DFT results

initially adsorbate-free p(2×2) buckled-dimer Si0.5Ge0.5(100), bearing 1.6 adsorbed Cl atoms per nm², 1.23 nm² cell; HSE06//r2SCAN+rVV10 (remark: one random arrangement of the alloy; r2SCAN+rVV10 missed its lab check on level shifts); shift of the vacuum level from the unmodified surface (against the potential deep in the slab) 0.40 eV
initially clean Si(111)-(2×2) adatom–rest-atom surface after adsorption of 2.6 F atoms per nm², 1.53 nm² cell; rev-vdW-DF2//r2SCAN+rVV10 (remark: a rebuilt layer, which a real surface needn't reach; r2SCAN+rVV10 missed its lab check on level shifts); shift of the vacuum level from the unmodified surface (against the potential deep in the slab) 0.42 eV
initially clean (010) facet of α-phase MoO3 with HF adsorbed to a surface density of 10.8 × 10¹⁴ molecules/cm², 1.29 nm² cell; rev-vdW-DF2//r2SCAN+rVV10 (remark: a rebuilt layer, which a real surface needn't reach; the slab may be too thin); shift of the vacuum level from the unmodified surface (against the potential deep in the slab) -0.66 eV
clean InP(110) surface after uptake of 4.1 I atoms/nm², 1.47 nm² cell; HSE06//r2SCAN+rVV10 (remark: a rebuilt layer, which a real surface needn't reach; r2SCAN+rVV10 missed its lab check on level shifts); shift of the vacuum level from the unmodified surface (against the potential deep in the slab) 0.93 eV
GaN(10-10) with one OH on each top Ga and one H on each top N, after 1.0 OH per nm² are replaced by Br, 0.99 nm² cell; rev-vdW-DF2//r2SCAN+rVV10; shift of the vacuum level from the unmodified surface (against the potential deep in the slab) 0.26 eV
Ge(111) with top-site H termination (one H per top Ge atom) and 7.2 Cl per nm² substituted for H, 1.25 nm² cell; HSE06//r2SCAN+rVV10 (remark: r2SCAN+rVV10 missed its lab check on level shifts); shift of the vacuum level from the unmodified surface (against the potential deep in the slab) 1.78 eV
initially bare tetragonal SrTiO3(001), TiO2-ended, after adsorbing 14.9 HCl per nm², 1.21 nm² cell; r2SCAN+rVV10 (remark: a rebuilt layer, which a real surface needn't reach); shift of the vacuum level from the unmodified surface (against the potential deep in the slab) 2.45 eV
α-Al2O3(1-102) (initially bare) after replacement of 6.6 O/nm² with 2 F per O, 1.22 nm² cell; rev-vdW-DF2//r2SCAN+rVV10 (remark: a rebuilt layer, which a real surface needn't reach); shift of the vacuum level from the unmodified surface (against the potential deep in the slab) 2.29 eV
surface of amorphous InGaZnO4, initially clean, with HCl adsorbed at an areal density of 3.4 nm⁻², 1.16 nm² cell; HSE06//r2SCAN+rVV10 (remark: a rebuilt layer, which a real surface needn't reach; one patch of a glass that a learned potential made); shift of the vacuum level from the unmodified surface (against the potential deep in the slab) -0.33 eV
diamond(100)-(2×1), with one H on each dimer atom, after replacing 4.0 H per nm² by Br, 1.01 nm² cell; r2SCAN+rVV10 (remark: this method missed its lab check on level shifts); shift of the vacuum level from the unmodified surface (against the potential deep in the slab) 1.51 eV
initially bare rutile GeO2(110), after adsorbing 3.7 HF per nm², 1.07 nm² cell; HSE06//r2SCAN+rVV10 (remark: sensitive to the slab's thickness); shift of the vacuum level from the unmodified surface (against the potential deep in the slab) -0.20 eV
fluorinated anatase TiO2 (001) surface (4.7 terminal F/nm²) with 0.8 HF/nm² adsorbed, 1.28 nm² cell; rev-vdW-DF2//r2SCAN+rVV10 (remark: a rebuilt layer, which a real surface needn't reach); shift of the vacuum level from the unmodified surface (against the potential deep in the slab) -0.17 eV
4H-SiC(000-1) slab whose top C atoms each carry one H, after adsorbing 2.0 HCl per nm², 0.98 nm² cell; HSE06//r2SCAN+rVV10 (remark: a rebuilt layer, which a real surface needn't reach; on the hexagonally stacked one of this polytype's two terraces; r2SCAN+rVV10 missed its lab check on level shifts); shift of the vacuum level from the unmodified surface (against the potential deep in the slab) 1.34 eV
α-quartz SiO2(0001) terminated by 9.7 geminal silanols per nm², after OH → Cl exchange of 9.7 per nm², 1.44 nm² cell; r2SCAN+rVV10 (remark: a rebuilt layer, which a real surface needn't reach); shift of the vacuum level from the unmodified surface (against the potential deep in the slab) 0.46 eV
restructured bare β-Si3N4(0001) after 2 N → 3 O substitution at 5.3 nm⁻², 1.50 nm² cell; rev-vdW-DF2//r2SCAN+rVV10 (remark: a rebuilt layer, which a real surface needn't reach; the slab may be too thin); shift of the vacuum level from the unmodified surface (against the potential deep in the slab) 0.29 eV
rearranged form of fluorinated hexagonal La2O3(0001), with F, after replacing 1.7 O per nm² by 2 F each, 1.20 nm² cell; RPBE//r2SCAN+rVV10; shift of the vacuum level from the unmodified surface (against the potential deep in the slab) 0.30 eV